First-principles data

Within HSEsol, GeO4Sn in P63mc (constrained to the GeTiO4 lattice) is found to have a calculated band gap of 5.0 eV.
Al2As3Ga3Sb2 in I-4m2 (pressurized to 6 GPa) was studied in DFT-PBEsol, where its calculated band gap equals 0.5 eV.
Within DFT-PBE, BInNSb in Cm is found to have a calculated band gap of 0.0 eV.
Within GW (G0W0 from PBE), zinc-blende SnC in F-43m is found to have a calculated band gap of 1.3 eV.